DFT results

rev-vdW-DF2 on r2SCAN+rVV10 geometries predicts that the reaction Si-O + NH3 → Si-NH2 + H-O of one molecule with one Si-O bond in Si32P4O74 supercell representing PSG with Si/P = 8 (representative scissile bond of 1.61 Å, attacked Si center 4-fold coordinated by O, departing O 2-fold by Si with a bond angle of 156°) (remark: not checked against measurements; the glass is a bond-switching model) has an energy of the pre-reaction complex relative to the gas-phase molecule and the bare glass of 0.00 eV.
harmonic transition-state theory on RPBE//rev-vdW-DF2 predicts that the elementary step CH3C(N)NC* + * → CH3CN* + CN* on Ir(111) has a log10 of the forward rate constant in s⁻¹ at 200 °C of 5.4, a log10 of the forward rate constant in s⁻¹ at 300 °C of 7.0, a log10 of the forward rate constant in s⁻¹ at 400 °C of 8.0 and a log10 of the reverse rate constant in s⁻¹ at 300 °C, per site at unit coverages of 9.7.
scalar-relativistic r2SCAN predicts that an isolated neutral Ar–Hf atom pair (lowest-lying electronic state obtained) has an E(next) − E(lowest) for the electron configurations found at R = 0.3 Å of 0.61 eV, an E(next) − E(lowest) for the electron configurations found at R = 0.35 Å of 0.09 eV, an E(next) − E(lowest) for the electron configurations found at R = 0.4 Å of 0.06 eV, an E(next) − E(lowest) for the electron configurations found at R = 0.45 Å of 0.64 eV, an E(next) − E(lowest) for the electron configurations found at R = 0.5 Å of 0.59 eV and an E(next) − E(lowest) for the electron configurations found at R = 0.6 Å of 0.29 eV.
a mean-field microkinetic model on optB88-vdW//rev-vdW-DF2 (worse than guessing on published processes) predicts that ScBr3/AlCl3/H2 thermal ALD of Al3Sc (dosed in that order) on Al/Sc-terminated Al3Sc(111) (doses: 10 Pa for 2 s then 100 Pa for 10 s then 100 Pa for 10 s, with 5 s purges) (remark: this model missed its lab check; saturation is unsure, as dense layers rebuild the surface; etching; that may be false, as this functional puts deposition too far uphill; the amount may depend on the film's assumed reach) has a net growth per cycle (GPC) of Al at 400 °C of -11 atoms/nm² and a net growth per cycle (GPC) of Sc at 400 °C of -3.8 atoms/nm².
HSE06//r2SCAN+rVV10 predicts that the surface formed by adsorbing H atoms on bare bixbyite In2O3(111) at an areal density of 2.3 nm⁻² (cell area 1.78 nm²) (remark: electrons probably enter the slab's conduction band, so it's sensitive to the cell and method; its electronic state is in doubt) has a vacuum-level shift ΔE_vac from the unmodified surface, with the slab-interior potential as reference of -0.79 eV.
ωB97M-V//PBE0-D3(BJ) predicts that the gas-phase reaction ZnEt2 + H2S → ZnEt(SH) + C2H6 (remark: not checked against measurements) has a 298 K reaction enthalpy of -122.9 kJ/mol, a Gibbs free energy of reaction at 298 K and 1 bar of -124 kJ/mol, a Gibbs free energy of reaction at 500 K and 1 bar of -124 kJ/mol and a Gibbs free energy of reaction at 700 K and 1 bar of -124 kJ/mol.
LDA predicts that polar orthorhombic (Pca21) HfO2 with Fe on 18.8% of the cation sites and compensating vacancies on 4.69% of the O sites (mechanically free, single SQS configuration Hf26Fe6O61, uniform polarization flip, spacer layers turn polar and polar layers turn into spacers) (remark: not checked against measurements; an electronic state is unsure) has an energy barrier to polarisation reversal, ΔE_b of 22.6 meV per formula unit, an end-point energy difference of the switching path (final minus initial) at fixed dopant arrangement of 11.4 meV per formula unit and a spontaneous polarization P_s (half the switched charge along c) of 43.4 μC/cm².
RPBE on r2SCAN geometries predicts that dissolved Li in Ta2N (space group P-31m) (rich limits set by the pure elements or spontaneous vacancies, ignoring other compounds) (remark: the same calculation in r2SCAN missed its lab check) has an activation energy for Ta-vacancy-mediated diffusion at equilibrium under Ta-rich conditions, referenced to the most stable site of 5.43 eV and a N-rich equilibrium activation enthalpy of diffusion via V_Ta, with its most stable site as the zero of energy of 4.26 eV.
HSE06 predicts that interstitial H near the interface of amorphous SiO2 on amorphous InGaZnO4 (1.5 Å into the amorphous SiO2 from interface 1, bonded to 1 O at charge +1, bonded to 1 In + 1 Zn at charge -1) (remark: one site in one model; shallow levels aren't counted) has an equilibrium charge state over the entire bandgap of amorphous InGaZnO4 of 1 e.
r2SCAN+rVV10 gives a free-standing (-101) slab of monoclinic (P21/c) HfO2 with 8 cation layers (O → 2 F substitution, 1 per 35 Å² on each side) (remark: not checked against measurements) an avg. cation Bader charge, cation layer no. 1 from surface, avg. of both faces of 2.67 e, an avg. cation Bader charge, cation layer no. 2 from surface, avg. of both faces of 2.66 e, an avg. cation Bader charge, cation layer no. 3 from surface, avg. of both faces of 2.65 e and an avg. cation Bader charge, cation layer no. 4 from surface, avg. of both faces of 2.65 e.
r2SCAN-D4/SMD//B3LYP-D4 with no outer waters and a literature proton hydration energy gives the aqueous deprotonation reaction [VO(C2HO4)(OH)(H2O)2]⁺ → [VO(C2O4)(OH)(H2O)2] + H⁺ (ligand, in any protonation state: oxalate) (remark: the same calculation in ωB97M-V/SMD missed its lab check; the method's mean absolute error on like measurements is 4.0 log units) a −log₁₀ K_a (T = 25 °C) of -11.5.
rev-vdW-DF2//r2SCAN+rVV10 predicts that the reaction MoOF4 → MoF4* + O* on clean Co(0001) surface (supercell area of 0.84 nm²) (remark: r2SCAN+rVV10 missed its lab check on barriers; a higher saddle may lie on the way; a lower path may exist; a structure isn't fully relaxed; the adsorbed molecule has a nearly broken bond) has a barrier height measured from the adsorbed state of 0.70 eV.
optB88-vdW//rev-vdW-DF2 predicts that adsorbed AlH3 on the Al-terminated γ-TiAl(110) surface (remark: the same calculation in rev-vdW-DF2 missed its lab check) has an energy of adsorption (negative = exothermic) of -1.92 eV and a formation energy with respect to solid Al and gas-phase H2 of -0.71 eV.
BEEF-vdW on rev-vdW-DF2 geometries predicts that an ordered monolayer of the carboxylic acid C5H10O2 (R-COOH → RCOO* + ½ H2, R = butyl) on bare Mo(110) surface (remark: this kind of calculation missed its lab check; at one density or more, a carboxylate has bent over, and binds through its carbon too) has a packing density with the lowest energy per molecule among 3.58, 4.09 and 4.77 of 3.58 molecules/nm².
DD-RSH-CAM predicts that W_{Ga} in wurtzite gallium mononitride (remark: spin-orbit coupling matters here, and is left out; less sure for a partly filled d or f shell) has a (3+/2+) triple donor level above the valence band of 1.79 eV, a (3+/2+) triple donor level below the conduction band of 1.84 eV, a (2+/+) double donor level above the valence band of 2.21 eV and a (2+/+) double donor level below the conduction band of 1.42 eV.
B2GP-PLYP-D3(BJ)//ωB97X-D3(BJ) predicts that the gas-phase dissociative electron attachment e⁻ + TeHEt → TeH⁻ + C2H5 (remark: not checked against measurements) has a thermodynamic threshold (T = 0 K) of 0.15 eV.